According to r2SCAN+rVV10, a barium-on-boron substitution in h-BN has a Ba–N nearest-neighbour bond length for charge 0 of 2.56 Å, a Δr(Ba) from the lattice site, q = 0 of 1.44 Å, a Ba–N nearest-neighbour bond length for charge -1 of 2.39 Å and a Δr(Ba) from the lattice site, q = -1 of 1.17 Å.